Computed values

the reaction CH3CH2OH* → CH3CH2O* + H* on Rh(111) precovered with 2.5 Me-amd per nm², 1.57 nm² cell, Me-amd: N,N'-dimethylacetamidinate / rev-vdW-DF2 / TS O···H distance (bond cleavage): 1.54 Å / rigid-slab imaginary frequency at the first-order saddle point, given as a positive number: 414 cm-1 / net Bader charge of the adsorbate at the transition state: -0.35 e / zero-point energy contribution to the forward activation barrier: -0.21 eV